Calculated properties

1. the gas-phase protolysis Cu(Me-amd) + N2H4 → Cu(NH2NH) + HMe-amd, HMe-amd: N,N'-dimethylacetamidine, Me-amd: N,N'-dimethylacetamidinate: ωB97X-D3(BJ) molar reaction entropy ΔrS at T = 298 K and p = 1 bar 17.8 J/(mol K), ZPE contribution to the enthalpy of reaction 0.8 kJ/mol
2. anatase (titanium dioxide), complex of magnesium substituting for titanium and nitrogen substituting for oxygen, lowest-energy structure taken separately for each charge: hybrid DFT (HSE06) (remark: the supercell may bias an open shell's anisotropy; not checked against measurements) formation energy change ΔE_form of the defect in charge state 0 for a -1.5% hydrostatic change in cell volume 228 meV, formation energy change ΔE_form of the defect in charge state 0 for a +1.5% hydrostatic change in cell volume -239 meV, formation energy at -2% (001) biaxial strain relative to the unstrained crystal, q = 0 258 meV, formation energy at +2% (001) biaxial strain relative to the unstrained crystal, q = 0 -340 meV, E_form(ε = -1%) − E_form(ε = 0), uniaxial σ ∥ [100], q = 0, lowest-energy orientation -2 meV, E_form(ε = +1%) − E_form(ε = 0), uniaxial σ ∥ [100], q = 0, lowest-energy orientation -128 meV
3. aluminum nitride (space group F-43m, cubic), C_N at the (111) intrinsic stacking fault, charge state -1: r²SCAN (VASP) carbon Bader net charge at the nearest site to the fault plane -3.0 e, minimum C–Al separation for the site nearest the fault plane 1.884 Å, C off-site displacement (site nearest the fault plane) 0.02 Å, Q_Bader(C), far from the fault -2.9 e, distance from C to its nearest Al neighbor in the bulk-like region far from the fault 1.890 Å, off-center displacement of C far from the fault 0.01 Å
4. amorphous Ga-Zn oxide (Ga:Zn = 5:1), Ga atom (neighbours O at 1.84, 1.86, 1.86 and 1.97 Å; nearest metal Ga at 2.85 Å; 4.83 Å from the defect) at an O vacancy (charge +1; the missing O was bonded to 3 Ga; nearest metals Ga at 1.8 Å, Ga at 2.1 Å, Ga at 2.6 Å, Ga at 3.1 Å and Ga at 3.1 Å): DFT (r2SCAN) (remark: not checked against measurements; a learned potential made the glass; this method's Ga and In couplings were 30 to 70% too small in two measured radicals; the isotropic part lacks core polarization; this form is never the stable one in HSE06) Ga-69 isotropic HFCC 27.7 MHz, ⁶⁹Ga principal hyperfine coupling (smallest in magnitude) 25.8 MHz, principal value of A(⁶⁹Ga) with the second-largest magnitude 26.4 MHz, largest-magnitude principal value of the ⁶⁹Ga hyperfine tensor 31.0 MHz